Ta2Se5 (P2/m, monoclinic); r2SCAN+rVV10; density of electronic states g(E) within roughly 0.2 eV on either side of the Fermi level 0.572 states/eV per atom
TaN (P63/mmc, hexagonal), (11-20) biaxial strain, ε = -1.5%; DFT-LDA; density of electronic states g(E) within roughly 0.2 eV on either side of the Fermi level 0.167 states/eV per atom; average electron speed at the Fermi level 4.518 10⁵ m/s